Calculated properties

Q: What does PBE+D3(BJ) give for SnMoSe₄ [P3̄m1]?
A: The density is 6.658 g/cm³, the mean distance to the nearest neighbour is 2.645 Å, the lattice constant a is 3.510 Å, the lattice constant c is 24.80 Å and the mean distance from the Sn site to its 6 nearest neighbours is 2.713 Å.